We ran rev-vdW-DF2//r2SCAN+rVV10 on the etch step Cl(g) → Cl (on the site's own Si and its neighbour Si), with the surface's Si-Si (the named bond) parted (the first reaction of Cl• near the Si-Si dimer bond of (*Si)2(*SiCl)SiCl; doped with As; As in place of a subsurface Si, two bonds from the site) on (2×1) Si(100) with one chlorine atom chemisorbed on each atom of the surface dimers (simulation cell of 1.18 nm²) (remark: not checked against measurements; a state is metallic, and so sensitive to the k-mesh; for very heavy doping, and the dopant's effect is uncertain by about 0.1 eV; without the halogen atom's spin-orbit coupling) and found that its reaction energy (from the separated reactants to the product) is -2.53 eV.

We ran transition-state theory on r2SCAN+rVV10 on the reaction O-H* + SiCl4 → O-SiCl3* + HCl (first ligand exchange) on chlorinated α-Al2O3(0001) (5.1 nm⁻² terminal Cl, 5.1 nm⁻² bridging OH) (in-plane supercell area of 1.37 nm²) (remark: this method missed its lab check on barriers) and found that its log10 of the rate constant of crossing the barrier in s⁻¹ (from the adsorbed state, 300 °C) is -15.9 and its log10 of the rate constant of crossing the barrier in s⁻¹ (from the adsorbed state, 400 °C) is -11.9.

When the bimolecular gas-phase exchange RuH2F3 + SiH4 → RuH3F2 + SiH3F is calculated with ωB97X-D3(BJ) (remark: a species has a lower, rearranged form; a species is a high-lying doublet, not what would really form), the reaction entropy at 298 K and 1 bar is 18.4 J/(mol K) and the zero-point contribution to the reaction enthalpy is -1.0 kJ/mol.

When a substitutional rhodium impurity at the silicon site in 4H-SiC (4H polytype, charge 0, spin 1/2, on the hexagonal site of Si, about Cs symmetry, nucleus: C with 3 Si at 1.84 to 1.85 Å and 1 Rh at 2.06 Å, 2.06 Å from the atom with the most spin) is calculated with DD-PBE0 on HSE06 geometries, the isotropic ¹³C hyperfine coupling a is 42.9 MHz, the axial ¹³C hyperfine coupling b (A∥ = a + 2b) is 16.7 MHz and the net spin on the atom (in its Voronoi cell) is 0.183 electrons.

We ran HSE06 on r2SCAN+rVV10 geometries on substoichiometric antipolar Pbca ZrO2 missing 1.56% of its oxygen atoms, with the vacancies uncompensated (pseudomorphic to the polar phase's (001) plane biaxially strained by 0%, adopting its own minimum-energy orientation, Zr32O63 cell) (remark: not checked against measurements) and found that its highest filled level relative to the polar Pca21 film's (aligned at the anions) is -0.03 eV and its lowest empty level relative to the polar Pca21 film's (aligned at the anions) is -0.05 eV.

We ran HISS on F on N's site with added H near the interface of Si3N4 on the polar faces of GaN (3.2 Å into the GaN from its (0001) gallium-face interface with Si3N4 (interface 1)) (remark: one site in one model; shallow levels aren't counted; its depth differs with its charge) and found that its stable charge with the Fermi level at the VBM of GaN is 3 e and its stable charge with the Fermi level at the CBM of GaN is 1 e.

When a regular Ge-Ge bond with added 2 H near the interface of GeO2 on Ge(001) (model 2) (0.0 Å into the Ge from interface 1) is calculated with HISS (remark: one site in one model; shallow levels aren't counted; the passivant doesn't stay bonded at the defect; the defect moves or rebonds away from this site), the stable charge with the Fermi level at the VBM of Ge is 2 e and the stable charge with the Fermi level at the CBM of Ge is 0.00 e.

When a Si atom (in C2H6Si; bonded to 2 C, and to 2 Pt of the surface) of the adsorbed product of the step SiMe3* → SiMe2* + Me* (earlier: SiMe3(NMe2) dissociates at its bond to NMe2) on bare (111)-oriented platinum surface (θ = 0.94 nm⁻²) is calculated with r2SCAN ΔSCF on r2SCAN+rVV10 geometries (remark: its lab check passed, but had no case like this; the program warned about the relaxation's electronic state; the product may have lower forms), the core-level Si 2p3/2 binding energy (from the Fermi level, calibrated to one measured line) is 99.45 eV.

When the reaction 1/2 H2(g) → H(surface) on H-adsorbed β-Si3N4(10-10) (9.1 atoms/nm² added to the pristine surface) (surface area of 1.32 nm² per cell) is calculated with r2SCAN+rVV10 (remark: not checked against measurements; a rebuilt layer, which a real surface needn't reach), the mean reaction energy (from zero up to this coverage) is -1.56 eV and the mean reaction energy (from 6.0 per nm² up to this coverage) is -1.41 eV.

When the encounter complex in the gas-phase protolytic reaction of Hf(NH2)3I with NH3 yielding Hf(NH2)4 and HI (S = 0) is calculated with PW6B95-D3(BJ)//ωB97X-D3(BJ) (remark: not checked against measurements), the enthalpy at 298 K relative to the separated reactants is -62.2 kJ/mol.

We ran HISS on a substitutional strontium impurity at the aluminum site in 2H-AlN (total magnetic moment 3 μB for q = +2 and 2 μB for q = +1, metastable configuration at q = +1) (remark: the spin is unsure; such values missed their lab check) and found that its vertical emission energy if radiative (electron capture at charge +2) is 5.03 eV and its vertical photoionization energy (hole release from charge +2) is 1.59 eV.

When the reaction Mg* + Cl* + Htfac(g) → Mg(tfac)* + HCl(g) (tfac = trifluoroacetylacetonate) at a top Mg atom (originally bonded to 5 Cl) on MgCl2(10-14) slab (surface area of 1.56 nm² per cell) is calculated with HSE06-D3(BJ)//r2SCAN+rVV10 (remark: not checked against measurements), the reaction energy of the ligand's uptake is -0.05 eV.